[DFT-PBEsol] ZnSb₂(001) [P2₁/c], 12.9 Å film: VBM depth below vacuum = 4.82 eV
[v2-sregTM] CuAl₂O₄ [I4₁/amd], Be-on-Al substitution, 1 in 8: average DOS within approximately ±0.4 eV of the Fermi level = 0.394 states/eV per atom, degree of spin polarisation around EF = -87.45 %, cell spin magnetic moment = 4.991 Bohr magnetons, largest single-site spin moment (m_max) = 0.749 Bohr magnetons
[WC] MgRh₂ [Fd3̄m], Pt-on-Rh substitution, 1 in 16: average DOS within approximately ±0.4 eV of the Fermi level = 1.003 states/eV per atom
[r²SCAN-L] Zr₃Ru₄Ga [R3̄m], In-on-Ga substitution, 1 in 4: average DOS within approximately ±0.4 eV of the Fermi level = 0.407 states/eV per atom